Simulation summary

CuGaAl₄Se₈ in No. 111 by DFT-r2SCAN -> calculated band gap 1.29 eV
TaOsP in No. 62 by DFT-r2SCAN -> calculated band gap 0.00 eV
LiZnGaSi₃AsSe in No. 166 by DFT-HSE06 -> calculated band gap 0.78 eV
Na₂SrCaHg₂Bi₂ in No. 122 by DFT-HSE06 -> calculated band gap 0.47 eV
(NO)(PF₆) in No. 4 by r2SCAN+rVV10 -> calculated band gap 2.84 eV
ErCoB₄ in No. 55 by DFT-r2SCAN (remark: 4f levels left out) -> calculated band gap 0.00 eV
Rb₄Pd₂PoSe₂S in No. 25 by vdW-DF3-opt2 -> calculated band gap 0.36 eV
Hg₈Mo₃O₁₃ in No. 13 by DFT-HSE06 -> calculated band gap 2.10 eV
PbBi₂O₄ in No. 166 by HSE06+D3 -> calculated band gap 2.80 eV
BaSrHgSn in P4/nmm by r2SCANh -> calculated band gap 0.50 eV
ScAlO₃ in No. 194 by DFT-HSE06 -> calculated band gap 5.93 eV
GaAlSb2 in P-4m2 by DD-RSH-CAM with spin-orbit coupling -> calculated band gap 1.26 eV